{"formula": "product complex of the gas-phase ligand exchange NiH(tmeda)Cl + AlH3 → NiH2(tmeda) + AlH2Cl", "case": "triplet; tmeda: tetramethylethylenediamine", "xc": "ωB97X-V", "r(Al–Cl) for the bond made in the reaction [Å]": 2.17, "Mayer bond order of the Al–Cl bond formed in the reaction": 0.95}
{"formula": "the reaction Ir(cod)(Cp)* → Ir(cyclo[CCHCHCHCH])(cod)* + H* on Ir(211)", "case": "cod: 1,5-cyclooctadiene", "xc": "RPBE//rev-vdW-DF2", "remark": "an adsorbate's ring lies on the surface, and has nearly left its metal; the barrier may be far too high, as the path may not begin at the reactant's lowest pose; DFT didn't follow the whole path", "activation energy from the adsorbed reactant [eV]": 1.33}
{"formula": "(101)-oriented alpha-cristobalite SiO2 with a silanol number of 4.9 OH/nm2 (all single silanols)", "case": "reaction Si-O-H* + Ti(OMe)4 → Si-O-Ti(OMe)3* + MeOH (next cycle's ligand exchange; following O-H* + SiCl4 → O-SiCl3* + HCl and then O-SiCl3* + H2O → O-SiCl2(OH)* + HCl and then O-SiCl2(OH)* + H2O → O-SiCl(OH)2* + HCl and then O-SiCl(OH)2* + H2O → O-Si(OH)3* + HCl; the grafted Si is bonded to one O of the surface), simulation cell of area 1.63 nm²", "xc": "rev-vdW-DF2//r2SCAN+rVV10", "remark": "r2SCAN+rVV10 missed its lab check on barriers", "barrier height ΔE‡ referenced to the adsorbed reactant state [eV]": 0.30, "transition-state energy relative to the separated reactants [eV]": -0.82, "back-reaction barrier from the surface-bound products [eV]": 0.37, "overall barrier Eb (biggest climb from any state to a downstream state, up to and including desorption) [eV]": 0.68}
{"formula": "decomposition of surface-bound HCHO to surface-bound HCO and H on Si-terminated ZrSi2(021) (c < a < b)", "xc": "rev-vdW-DF2", "remark": "this method missed its lab check", "activation energy from the adsorbed reactant [eV]": 1.13, "apparent activation energy relative to the gas-phase reactant [eV]": -0.77}
{"formula": "Be-doped AlAs (F-43m, 6.25% of Al sites substituted, 1.4×10²¹ cm⁻³)", "case": "regularly spaced neutral dopants, constrained to the pristine r2SCAN cell, no SO coupling", "xc": "LAK on r2SCAN geometries", "remark": "not checked against measurements", "p/NA": 1}
{"formula": "BHF2* → BHF* + F* on Pt(111)", "xc": "harmonic transition-state theory on RPBE//rev-vdW-DF2", "remark": "only an estimate, as no saddle converged; further bonds break past the saddle", "lg(k_fwd/s⁻¹) at 200 °C": -4.7, "lg(k_fwd/s⁻¹) at 300 °C": -1.7, "lg(k_fwd/s⁻¹) at 400 °C": 0.4, "log10 of the reaction probability per incident gas molecule at 300 °C": -16.8}
{"formula": "pristine β-Ga2O3(010)", "case": "surface Ga atom (bonded to 5 O; 1.7 Å below the adsorbate-free surface's top heavy atom) beside reacted SiF4 (split into F3Si (on Ga and O) and F (on Ga)), θ = 0.73 nm⁻²", "xc": "r2SCAN+rVV10", "remark": "the surface is metastable, as it has a lower form; other products may be lower", "d_min(Ga–O) [Å]": 1.89, "longest Ga–O bond [Å]": 2.06}
{"formula": "amorphous In-Ga oxide (In:Ga = 1:2)", "case": "O atom (bonded to 1 In and 2 Ga at 1.89 to 2.06 Å), defect-free, quenched sample 3", "xc": "LAK on r2SCAN geometries", "remark": "such values missed their lab check; a learned potential made the glass", "oxygen-17 quadrupolar coupling C_Q [MHz]": 4.29}
{"formula": "H-passivated Ge(111) surface with one H per top-layer Ge", "case": "ordered monolayer of the alkene C10H20 (Ge-H* + R-CH=CH2 → Ge-CH2CH2R*, R = octyl)", "xc": "r2SCAN+rVV10 on rev-vdW-DF2 geometries", "remark": "this kind of calculation missed its lab check", "grafting density σ with the lower energy per molecule (tested at 3.61 and 4.81) [molecules/nm²]": 4.81}
{"formula": "zircon-type hafnium(IV) silicate", "case": "Fe_{Hf}, charge 0, spin 3, about C1 symmetry, nucleus: O with 1 Si at 1.63 Å, 1 Fe at 2.11 Å and 1 Hf at 2.26 Å, 2.11 Å from the atom with the most spin", "xc": "r2SCAN on HSE06 geometries", "remark": "the ground state is unsure; the sign means little, as η is near 1", "CQ(¹⁷O) [MHz]": 2.85}
{"formula": "clean Si(001)-(2×1) under −3.0% biaxial strain", "case": "neutral Al atom on Si's site, surface supercell of 2.22 nm²", "xc": "rev-vdW-DF2//r2SCAN+rVV10", "remark": "r2SCAN+rVV10 missed its lab check; may include the trapping of the dopant's carrier", "E_seg(9→1), top layer, negative = favourable [eV]": -0.89, "energy change on moving the atom from the ninth to the third layer, between dimer rows [eV]": -0.35, "energy of the atom in the fourth layer between the dimer rows relative to the ninth layer [eV]": -0.21, "E_seg(9→6), negative = favourable [eV]": -0.04}
{"formula": "Al(CH3)3* → Al(CH3)2* + CH3* on Mo(321) precovered with 7.2 Cl atoms/nm²", "case": "A = 1.11 nm²", "xc": "harmonic transition-state theory on RPBE//rev-vdW-DF2", "remark": "the layer rearranges into a higher form than its reference, and a lower one may exist; may be too fast, as any rise to the separated fragments isn't counted", "log10 of the probability of reaction per impinging gas molecule at 300 °C, provided the layer does not block it": -20.5}
{"formula": "aniline adsorbed on 4H-SiC(000-1), with one H on each top C atom", "case": "coverage 1.02 per nm², intact", "xc": "ωB97M-V//r2SCAN+rVV10", "remark": "not checked against measurements", "adsorption energy (negative if bound) [eV]": -0.62}
{"formula": "the reactant complex of the gas-phase protolysis RhH2Cl + H2 → RhH3 + HCl", "case": "singlet", "xc": "PBE0-D3(BJ)//ωB97X-D3(BJ)", "remark": "not checked against measurements", "relative enthalpy at 298 K (vs. separated reactants) [kJ/mol]": -107.9}
{"formula": "monoclinic hafnium dioxide", "sg": "P21/c", "case": "Bi_{Hf}, charge 0, spin 1/2, about C1 symmetry, nucleus: O with 3 Hf at 2.15 to 2.22 Å, 1 Bi at 2.26 Å and 1 O at 2.47 Å, 2.26 Å from the atom with the most spin", "xc": "PBEsol on HSE06 geometries", "remark": "this charge is never the stable one", "¹⁷O isotropic hyperfine coupling constant [MHz]": -42.6, "uniaxial hyperfine constant b of the oxygen-17 nucleus (A∥ = a + 2b) [MHz]": -19.7, "CQ(¹⁷O) [MHz]": -2.12, "atomic spin population (Voronoi partitioning) [electrons]": 0.125}
{"formula": "fourth transition state in the aqueous cleavage of the Si-O bond of SiF3-OAl(OH)2(H2O) (a cluster model of a silicate of Al) by H3PO4", "case": "3 further explicit waters, etchant at 1 mol/L, associative path; at this point: H transfer", "xc": "B3LYP-D4/C-PCM", "Si(central)–O(leaving) bond length [Å]": 1.894, "imaginary frequency (absolute value) [cm^-1]": 633}